Computed values

- α-BeO, Si$_{\mathrm{Be}}$ defect, neutral, 1e20 defects/cm³: r²SCAN + T-matrix and Boltzmann transport (remark: this method missed its lab check) average inverse phonon lifetime due to defects at 3 THz 170 ns⁻¹, average inverse phonon lifetime due to defects at 4 THz 58 ns⁻¹, average inverse phonon lifetime due to defects at 6 THz 210 ns⁻¹, average inverse phonon lifetime due to defects at 8 THz 170 ns⁻¹, average inverse phonon lifetime due to defects at 12 THz 140 ns⁻¹, average inverse phonon lifetime due to defects at 16 THz 150 ns⁻¹
- cubic In$_{2}$O$_{3}$, Cl$_{\mathrm{O}}$ defect, charge +1, no free-carrier scattering, 1e20 defects/cm³: r²SCAN + T-matrix and Boltzmann transport (remark: this method missed its lab check on dopants that give free carriers; the defect's scattering is probably a little low) average inverse phonon lifetime due to defects at 0.5 THz 0.019 ns⁻¹, average inverse phonon lifetime due to defects at 1 THz 0.32 ns⁻¹, average inverse phonon lifetime due to defects at 1.5 THz 2.3 ns⁻¹, average inverse phonon lifetime due to defects at 2 THz 16 ns⁻¹, average inverse phonon lifetime due to defects at 3 THz 49 ns⁻¹, average inverse phonon lifetime due to defects at 4 THz 45 ns⁻¹